According to RPBE, the IrPtZn2(111) surface in P4/mmm, no. 123 has a RPBE adsorption energy of CO of -2.23 eV.
At the RPBE level, the In3Te2(0001) surface in R-3m, no. 166 shows a RPBE adsorption energy of CO of -0.01 eV, a RPBE adsorption energy of COOH of 0.53 eV and a difference in adsorption energies ΔΔE_ads(CO − COOH) at the RPBE level of -0.54 eV.
According to r2SCAN+rVV10, Ba2PtSi2O7 in P-421m, no. 113 has a ΔHf of -2.7 eV atom⁻¹.
At the hybrid DFT (HSE06) level, Li4Ho3ScTe8 in R-3m, no. 166 (remark: 4f levels left out) shows a calculated band gap with SOC of 1.14 eV.
According to DFT (r2SCAN), ZnAl3GeN5 in C2221 has a modulus of elasticity in shear of 120 GPa and a modulus of elasticity in tension of 301 GPa.
According to DFT (r2SCAN), the Co2Ni5(201) surface in C2/c, no. 15 (remark: on (201), nearest to Co) has a dissociation barrier of adsorbed H2O (r2SCAN) of 0.98 eV, an activation barrier Ea for dissociative adsorption of H2O(g) calculated with the r2SCAN functional of 0.48 eV and an ETS(H2O dissociation, r²SCAN) of 0.48 eV.
According to DFT (r2SCAN), the AcInGe(041) surface in Cmcm, no. 63 has a surface energy of 0.4 J m⁻².
According to hybrid DFT (HSE06), Mg2CdS3 in Fdd2, no. 43 has a ΔHf of -1.3 eV atom⁻¹.
According to r2SCAN+U+rVV10, MnC2H3PO6·2H2O in P21/c has a K0 of 43 GPa.
At the DFT (r2SCAN) level, the YBi2Cu3O3Se3(302) surface in Pmmn, no. 59 shows a surface energy of 0.5 J m⁻².
At the DFT (r2SCAN) level, sodium thallide in P4/mmm, no. 123 shows a magnetization M of 0.0 Bohr magnetons per atom.
According to DFT-PBEsol, the (001) surface of Ni4ZnGa3Pb in P4/nmm (no spin) has a surface energy of 0.4 J m⁻².
At the derived from HSE06, and from the study of self-trapping (r2SCAN+rVV10, with the carrier's self-interaction removed), with any spin-orbit correction level, Si16S31 in P1 shows a calculated separation of the self-trapped hole level from the CBM (any SOC correction included in the gap) of 1.42 eV.
At the RPA on RPBE's orbitals, for r2SCAN's lowest face level, Ba3Y2O5F2 in I4/mmm, no. 139 shows a RPA surface energy of 0.46 J m⁻².
At the DFT (r2SCAN) level, Ba8Ga4HfTiTe2O24 in R-3m, no. 166 shows an ε∞ (r2SCAN) of 4.26.
At the DFT (r2SCAN) level, CsBa2TcO6 in P21/c shows a magnetization M of 0.0 Bohr magnetons per atom.